Computed values

formula & symmetry & case & theory & energy of occupied surface states above the valence band maximum [eV] & azimuthally averaged tensile surface stress [N/m] \\
\hline
GaGeO$_3$ & P$\bar{3}$1m & (10$\bar{1}$0) facet, outermost layer GaO$_2$, subsurface Ge$_2$O$_2$ & r2SCAN & 0.12 & 1.7 \\